Calculated properties

bare non-crystalline Al2O3, surface O atom (bonded to 2 Al; 3.7 Å below the adsorbate-free surface's top heavy atom) beside reacted MeOH (split into CH3O (on Al) and H (on O)), surface coverage 0.90 nm⁻²
functional: PBEsol ΔSCF on r2SCAN+rVV10 geometries
remark: one small patch, and a learned potential made the glass; other products may be lower
core-level O 1s binding energy (from the vacuum level of the adsorbate-free surface, calibrated to one measured line): 535.61 eV
core-level O 1s binding-energy shift (relative to the substrate's own line): -1.28 eV

m-phase HfO2(010) film between TiN(001) contacts with 7.5 added oxygen atoms per square nanometer, O atom (bonded to 1 Al at 1.83 Å and 2 Hf at 2.02 to 2.19 Å; bonded to the added Al; 1.9 Å into the monoclinic HfO2(010) from the electrode's outer plane) at Al on Ti's site (in the electrode's outer plane) in a stack
functional: r2SCAN ΔSCF
remark: atoms' shifts narrowly missed their lab check; one small model of the interface; the oxide's binding energies are probably too high
core-level O 1s binding energy (from the Fermi level, calibrated to one measured line): 530.15 eV

bixbyite-phase In2O3(111) after hydroxylation, with 3.4 OH/nm² in bridging positions, O atom (bonded to C, and to In of the surface) of intact adsorbed HCOOH, surface coverage 0.56 nm⁻²
functional: PBEsol ΔSCF on r2SCAN+rVV10 geometries
remark: at best metastable, as a reacted form is lower
core-level O 1s binding energy (from the vacuum level of the adsorbate-free surface, calibrated to one measured line): 535.23 eV
core-level O 1s binding-energy shift (relative to the substrate's own line): 1.17 eV

bare cubic TaN(100), distorted, O atom (bonded to C, and to Ta of the surface; one of 4 alike) of intact adsorbed dicobalt hexacarbonyl tert-butylacetylene, coverage 0.65 per nm²
functional: PBEsol ΔSCF on r2SCAN+rVV10 geometries
remark: its lab check passed, but had no case like this; the thin slab distorts; the surface is metastable, as it has a lower form; a lower magnetic state wasn't used; partly dissociated, with a bond stretched by over 18%; the slab is probably too thin, so it may be 0.4 eV off
core-level O 1s binding energy (from the Fermi level, calibrated to one measured line): 532.08 eV

hydroxyl-covered hexagonal La2O3(0001) bearing 10.0 OH groups per square nanometer, surface O atom (bonded to H and 2 La, and to Al of the adsorbate; donating an H bond to O; 0.2 Å above the adsorbate-free surface's top heavy atom) beside the adsorbed product of the step O-AlEt2* + H2O → O-AlEt(OH)* + C2H6 (earlier: AlEt3 monomer binds at O-H and loses Et as C2H6), surface coverage 0.83 nm⁻²
functional: HSE06 ΔSCF on r2SCAN+rVV10 geometries
remark: its lab check passed, but had no case like this; one of several forms of this termination; the surface is metastable, as it has a lower form; the product may have lower forms; a little less sure, as it converged slowly
core-level O 1s binding energy (from the vacuum level of the adsorbate-free surface, calibrated to one measured line): 535.26 eV

bare non-crystalline HfO2, O atom (in C2H3O2; bonded to C; accepting an H bond from O) of reacted acetic acid (split into C2H3O2 (on Hf) and H (on O)), surface coverage 0.84 nm⁻²
functional: HSE06 ΔSCF on r2SCAN+rVV10 geometries
remark: its lab check passed, but had no case like this; one small patch, and a learned potential made the glass; other products may be lower
core-level O 1s binding energy (from the vacuum level of the adsorbate-free surface, calibrated to one measured line): 536.93 eV
core-level O 1s binding-energy shift (relative to the substrate's own line): 1.31 eV

TaN(001)/amorphous HfO2/TaN(001) with an excess of 4.8 O atoms nm⁻², added O atom (bonded to 1 Hf at 2.07 Å and 4 Ta at 2.16 to 2.64 Å; 0.9 Å outside the electrode's outer plane) at O on N's site (0.9 Å outside the electrode's outer plane) in a stack
functional: PBEsol ΔSCF on r2SCAN geometries
remark: atoms' shifts narrowly missed their lab check; one small model of the interface; the stack has a lower, rebuilt form; the oxide's binding energies are probably too high
core-level O 1s binding energy (from the Fermi level, calibrated to one measured line): 531.32 eV

(101) surface of α-cristobalite SiO2 with a single-silanol density of 4.9 nm⁻², O atom (in C5H15N2O3Sn; bonded to O and Sn) of the adsorbed product of the step O-SnMe(NMe2)2* + O3 → O-Sn(NMe2)2(OOOMe)* (earlier: SnMe(NMe2)3 binds at O-H and loses NMe2 as HNMe2), surface coverage 0.61 nm⁻²
functional: r2SCAN ΔSCF on r2SCAN+rVV10 geometries
remark: its lab check passed, but had no case like this; the product may have lower forms; less sure, as electrons probably drifted into a level that the hole pulls down
core-level O 1s binding energy (from the vacuum level of the adsorbate-free surface, calibrated to one measured line): 538.24 eV
core-level O 1s binding-energy shift (relative to the substrate's own line): 0.26 eV
final-state (screening) part of the O 1s shift (relative to the substrate's own line): -1.05 eV

adsorbate-free Al (111) facet, O atom (in CO; bonded to C) of the adsorbed product of the step W(CO)6 → W(CO)5* + CO*, surface coverage 0.91 nm⁻²
functional: PBEsol ΔSCF on r2SCAN+rVV10 geometries
remark: its lab check passed, but had no case like this; the product may have lower forms
core-level O 1s binding energy (from the Fermi level, calibrated to one measured line): 532.65 eV

amorphous Ta2O5 with 4.7 OH per nm², surface O atom (bonded to H and Ta, and to Ti of the adsorbate; 2.1 Å below the adsorbate-free surface's top heavy atom) beside the adsorbed product of the step O-H* + O-Ti(NMe2)3* → (O)2Ti(NMe2)2* + HNMe2 (earlier: Ti(NMe2)4 binds at O-H and loses NMe2 as HNMe2), coverage 0.79 per nm²
functional: HSE06 ΔSCF on r2SCAN+rVV10 geometries
remark: its lab check passed, but had no case like this; one small patch, and a learned potential made the glass; the surface is metastable, as it has a lower form; the product may have lower forms
core-level O 1s binding energy (from the vacuum level of the adsorbate-free surface, calibrated to one measured line): 536.41 eV
core-level O 1s binding-energy shift (relative to the substrate's own line): 1.10 eV

hydroxylated (0001) surface of wurtzite ZnO with 5.6 bridging OH groups per nm², surface O atom (bonded to H and Zn, and to Si of the adsorbate; donating an H bond to O; 0.6 Å above the adsorbate-free surface's top heavy atom) beside intact adsorbed SiF4, surface coverage 0.92 nm⁻²
functional: PBEsol ΔSCF on r2SCAN+rVV10 geometries
remark: its lab check passed, but had no case like this; the slab has an unscreened polarization field; the slab's own field lowers the top's lines by roughly 0.2 eV against the substrate's; a bond of the surface opens
core-level O 1s binding energy (from the vacuum level of the adsorbate-free surface, calibrated to one measured line): 535.49 eV
core-level O 1s binding-energy shift (relative to the substrate's own line): 1.96 eV

clean (100) surface of MgO, surface O atom (bonded to 4 Mg, and to Si of the adsorbate; 0.3 Å above the adsorbate-free surface's top heavy atom) beside intact adsorbed SiH2I2, surface coverage 0.71 nm⁻²
functional: r2SCAN ΔSCF on r2SCAN+rVV10 geometries
remark: its lab check passed, but had no case like this
core-level O 1s binding energy (from the vacuum level of the adsorbate-free surface, calibrated to one measured line): 535.68 eV
core-level O 1s binding-energy shift (relative to the substrate's own line): 1.81 eV
initial-state part of the O 1s shift (relative to the substrate's own line): 2.00 eV
final-state (screening) part of the O 1s shift (relative to the substrate's own line): -0.19 eV

hydroxylated β-Ga2O3(010), with 5.8 terminal OH and 5.8 bridging OH per nm², surface O atom (bonded to 2 H and Ga; donating an H bond to O; 0.2 Å below the adsorbate-free surface's top heavy atom) beside reacted HCOOH (split into CHO2 (on Ga) and H (on O)), coverage 0.73 per nm²
functional: r2SCAN ΔSCF on r2SCAN+rVV10 geometries
remark: its lab check passed, but had no case like this; other products may be lower
core-level O 1s binding energy (from the vacuum level of the adsorbate-free surface, calibrated to one measured line): 538.53 eV
core-level O 1s binding-energy shift (relative to the substrate's own line): 2.79 eV
initial-state part of the O 1s shift (relative to the substrate's own line): 1.38 eV
final-state (screening) part of the O 1s shift (relative to the substrate's own line): 1.41 eV

(0001) face of beta-Si3N4 bearing 6.0 OH and 6.0 NH species per square nanometre, surface O atom (bonded to H and Si, and to Al of the adsorbate; donating an H bond to N; 0.1 Å below the adsorbate-free surface's top heavy atom) beside intact adsorbed AlMe2(OiPr), surface coverage 0.67 nm⁻²
functional: PBEsol ΔSCF on r2SCAN+rVV10 geometries
remark: its lab check passed, but had no case like this; the surface is metastable, as it has a lower form
core-level O 1s binding energy (from the vacuum level of the adsorbate-free surface, calibrated to one measured line): 538.28 eV

TiN(111) covered by 2/3 ML O + 1/3 ML OH, both on the N sites that continue the bulk lattice, surface O atom (bonded to 3 Ti, and to Hf of the adsorbate; 0.2 Å above the adsorbate-free surface's top heavy atom) beside reacted Hf(NEtMe)4 (turned into C12H35HfN4 (with H3 from the slab, on O)), surface coverage 0.62 nm⁻²
functional: RPBE ΔSCF on r2SCAN+rVV10 geometries
remark: its lab check passed, but had no case like this; an idealized termination; other products may be lower; the hole is probably overscreened in this small cell
core-level O 1s binding energy (from the Fermi level, calibrated to one measured line): 531.18 eV

surface-hydroxylated m-ZrO2(-111) (4.5 OH_br/nm²), surface O atom (bonded to 3 Zr, and to Hf of the adsorbate; 0.9 Å below the adsorbate-free surface's top heavy atom) beside intact adsorbed HfF4, surface coverage 0.75 nm⁻²
functional: r2SCAN ΔSCF on r2SCAN+rVV10 geometries
remark: its lab check passed, but had no case like this; a bond of the surface opens
core-level O 1s binding energy (from the vacuum level of the adsorbate-free surface, calibrated to one measured line): 534.85 eV
core-level O 1s binding-energy shift (relative to the substrate's own line): 0.19 eV
initial-state part of the O 1s shift (relative to the substrate's own line): 0.01 eV
final-state (screening) part of the O 1s shift (relative to the substrate's own line): 0.18 eV

OH-terminated amorphous InGaZnO4 (6.9 OH nm⁻²), surface O atom (bonded to Ga and In, and to Ta of the adsorbate; 0.4 Å below the adsorbate-free surface's top heavy atom) beside the adsorbed product of the step O-Ta(NtBu)(NEt2)2* + H2O → O-Ta(NtBu)(NEt2)(OH)* + HNEt2 (earlier: Ta(NtBu)(NEt2)3 binds at O-H and loses NEt2 as HNEt2), surface coverage 0.86 nm⁻²
functional: r2SCAN ΔSCF on r2SCAN+rVV10 geometries
remark: its lab check passed, but had no case like this; one small patch, and a learned potential made the glass; the surface is metastable, as it has a lower form; the product may have lower forms
core-level O 1s binding energy (from the vacuum level of the adsorbate-free surface, calibrated to one measured line): 535.11 eV
core-level O 1s binding-energy shift (relative to the substrate's own line): 0.56 eV
initial-state part of the O 1s shift (relative to the substrate's own line): 0.35 eV
final-state (screening) part of the O 1s shift (relative to the substrate's own line): 0.21 eV

clean Si0.5Ge0.5(100)-p(2×2) with buckled dimers, O atom (in O3Ru; bonded to Ru, and to Si and Ge of the surface; one of 2 alike) of reacted RuO4 (split into ORu (on Ge and Si), 2 × O (on Ge and Si) and O (on Si)), surface coverage 0.82 nm⁻²
functional: PBEsol ΔSCF on r2SCAN+rVV10 geometries
remark: its lab check passed, but had no case like this; one random arrangement of the alloy; other products may be lower
core-level O 1s binding energy (from the vacuum level of the adsorbate-free surface, calibrated to one measured line): 535.46 eV

O-precovered Ru(0001) (0.25 ML, hcp sites, 2×2), O atom (in C12H9Co2O6; bonded to C, and to Ru of the surface; O-C 1.24 Å, O-surface Ru 2.19 Å; one of 2 alike) of reacted dicobalt hexacarbonyl tert-butylacetylene (split into C12H9Co2O6 (on O and Ru) and H (on Ru)), surface coverage 0.57 nm⁻²
functional: r2SCAN ΔSCF on r2SCAN+rVV10 geometries
remark: its lab check passed, but had no case like this; other products may be lower
core-level O 1s binding energy (from the Fermi level, calibrated to one measured line): 530.86 eV

(0001)-oriented AlN with three-quarters of a monolayer of fluorine atoms, referenced to the topmost aluminum layer, O atom (bonded to Mo, and to Al of the surface; one of 2 alike) of intact adsorbed MoO2Cl2, surface coverage 1.00 nm⁻²
functional: HSE06 ΔSCF on r2SCAN+rVV10 geometries
remark: its lab check passed, but had no case like this; the slab has an unscreened polarization field; the slab's own field lowers the top's lines by roughly 0.55 eV against the substrate's; a bond of the surface opens
core-level O 1s binding energy (from the vacuum level of the adsorbate-free surface, calibrated to one measured line): 538.73 eV

hydroxylated anatase TiO2(001) slab with 4.7 terminally bound OH per nm² of surface, surface O atom (bonded to Ti, and to Ti of the adsorbate; 0.4 Å above the adsorbate-free surface's top heavy atom) beside the adsorbed product of the step O-TiBr3* + H2O → O-TiBr2(OH)* + HBr (earlier: TiBr4 binds at O-H and loses Br as HBr), surface coverage 0.78 nm⁻²
functional: PBEsol ΔSCF on r2SCAN+rVV10 geometries
remark: its lab check passed, but had no case like this; the real surface's full reconstruction is left out; the product may have lower forms
core-level O 1s binding energy (from the vacuum level of the adsorbate-free surface, calibrated to one measured line): 535.66 eV
core-level O 1s binding-energy shift (relative to the substrate's own line): -0.03 eV

clean (110) surface of InP, O atom (bonded to H and C; donating an H bond to O) of intact adsorbed hexafluoroacetylacetone (enol), surface coverage 0.68 nm⁻²
functional: r2SCAN ΔSCF on r2SCAN+rVV10 geometries
remark: its lab check passed, but had no case like this
core-level O 1s binding energy (from the vacuum level of the adsorbate-free surface, calibrated to one measured line): 537.22 eV

bare C54-TiSi2(001), O atom (in C6MoO5; bonded to C; one of 4 alike) of reacted Mo(CO)6 (split into C6MoO5 (on Si and Ti) and O (on Si and Ti)), coverage 0.64 per nm²
functional: r2SCAN ΔSCF on r2SCAN+rVV10 geometries
remark: its lab check passed, but had no case like this; the thin slab distorts; the surface is metastable, as it has a lower form; other products may be lower
core-level O 1s binding energy (from the Fermi level, calibrated to one measured line): 532.55 eV